First-principles data

Al2 Au1 (space group Fm-3m, No. 225), Mg impurity, chemical potentials bounded by the elemental phases or spontaneous vacancy formation, competing compounds not considered by PBEsol on r2SCAN geometries (remark: the same calculation in r2SCAN missed its lab check) -> Q (V_Al mechanism, equilibrium, Au-rich, from the most stable site) 2.19 eV, Q (V_Al mechanism, equilibrium, Al-rich, from the most stable site) 2.87 eV